| formula | space group | system | theory | lattice constant a [Å] | lattice constant b [Å] | lattice constant c [Å] | mean distance from the doped site to its 5 nearest neighbours [Å] | change in volume per atom [%] |
|---|---|---|---|---|---|---|---|---|
| AtBi | C2/m, no. 12 | Pb replacing Bi (Pb_Bi) (5-fold site), 1 in 12 | r2SCAN+D3(BJ) | 15.03 | 4.429 | 10.80 | 3.256 | -0.726 |